Simulation summary

When diffusion of the pair of substitutional Ni and a vacancy on Si sites along the (131) twin boundary in C54 TiSi2 (conventional cell with a the shortest and c the longest edge) is calculated with r2SCAN meta-GGA (remark: not checked against measurements), the migration barrier (along [10-1]) is 1.50 eV, the migration barrier (in the plane, perpendicular to [10-1]) is 1.68 eV, the migration barrier in the easiest direction minus the bulk's is 0.65 eV and the migration barrier in the easiest direction minus the bulk's, plus the segregation energy is -1.40 eV.

We ran optB86b-vdW on r²SCAN geometries on In migration by the vacancy mechanism in NiAl [Pm-3m] (starting from In on Ni's site and a vacancy of Ni, whose lowest pair has In moved to Al's site) (remark: not checked against measurements; an upper bound; activation energies built on it missed their lab check) and found that its migration barrier (in all three dimensions) is 2.48 eV and its top of the highest hop in which the guest moves (above the lowest guest-vacancy pair) is 1.15 eV.

We ran r2SCAN meta-GGA on Cu migration by the vacancy mechanism in Ni2Al3 [P-3m1] (on Al's site, paired with a vacancy of Al) (remark: not checked against measurements; activation energies built on it missed their lab check) and found that its migration barrier (within the (001) plane) is 1.17 eV, its upper bound on the migration barrier (in all three dimensions) is 1.34 eV and its top of the highest hop in which the guest moves (above the lowest guest-vacancy pair) is 1.17 eV.

When diffusion of the O interstitial or interstitialcy along the Σ13 (510)[001] symmetric tilt grain boundary in rock-salt TiN is calculated with RPBE (remark: not checked against measurements), the migration barrier (along [001]) is 1.01 eV, the migration barrier (along [1-50]) is 4.61 eV, the migration barrier in the easiest direction minus the bulk's is 0.13 eV and the migration barrier in the easiest direction minus the bulk's, plus the segregation energy is -5.60 eV.

When Si vacancy hopping in ruthenium monosilicide (RuSi) [Pm-3m, #221] (diffusion of the material's own atoms) is calculated with RPBE on r²SCAN geometries (remark: not checked against measurements; activation energies built on it missed their lab check), the migration barrier (in all three dimensions) is 1.76 eV.

We ran optB86b-vdW on r²SCAN geometries on Be migration by the vacancy mechanism in Hf [P63/mmc] (on Hf's site, paired with a vacancy of Hf) (remark: not checked against measurements) and found that its migration barrier (within the (001) plane) is 0.80 eV, its upper bound on the migration barrier (in all three dimensions) is 0.91 eV, its top of the highest hop in which the guest moves (above the lowest guest-vacancy pair) is 0.80 eV and its solute-vacancy binding energy (positive if they attract) is -0.02 eV.

When Rh diffusing by the vacancy mechanism in niobium disilicide (NbSi2) [P6_222, #180] (occupying the Si lattice site, associated with a missing Si atom) is calculated with r2SCAN meta-GGA (remark: not checked against measurements; activation energies built on it missed their lab check), the migration barrier (along [001]) is 1.25 eV, the upper bound on the migration barrier (in all three dimensions) is 1.46 eV and the top of the highest hop in which the guest moves (above the lowest guest-vacancy pair) is 1.25 eV.

When Pt diffusing by the vacancy mechanism in nickel monosilicide (NiSi) [Pnma, #62] (solute Pt substituted for Si plus an Si vacancy as the starting pair, whose minimum-energy configuration has Pt on the Ni site, b < a < c) is calculated with optB86b-vdW on r²SCAN geometries (remark: not checked against measurements; activation energies built on it missed their lab check), the migration barrier (along [010]) is 1.42 eV, the upper bound on the migration barrier (in all three dimensions) is 1.86 eV and the top of the highest hop in which the guest moves (above the lowest guest-vacancy pair) is 1.42 eV.

When Fe diffusing by the vacancy mechanism in tungsten monocarbide (WC) [P-6m2, #187] (occupying the C lattice site, associated with a missing C atom) is calculated with optB86b-vdW on r²SCAN geometries (remark: not checked against measurements; an upper bound; a lower path may be missing; activation energies built on it missed their lab check), the migration barrier (within the (001) plane) is 3.29 eV and the top of the highest hop in which the guest moves (above the lowest guest-vacancy pair) is 1.45 eV.

When Ir diffusing by the vacancy mechanism in hafnium(III) nitride (HfN) [Fm-3m, #225] (occupying the Hf lattice site, associated with a missing Hf atom) is calculated with RPBE on r²SCAN geometries (remark: not checked against measurements; activation energies built on it missed their lab check), the migration barrier (in all three dimensions) is 2.57 eV and the top of the highest hop in which the guest moves (above the lowest guest-vacancy pair) is 0.63 eV.

We ran r2SCAN meta-GGA on diffusion of the interstitial F along the Σ11 (113)[1-10] symmetric tilt grain boundary in fluorite CoSi2 (remark: not checked against measurements; some host atoms leave their sites in the lowest form) and found that its migration barrier (along [33-2]) is 3.30 eV.

When diffusion of the pair of substitutional Ag and a vacancy on Si sites in bulk C11b WSi2 is calculated with GGA-PBEsol (remark: not checked against measurements), the migration barrier is 0.74 eV.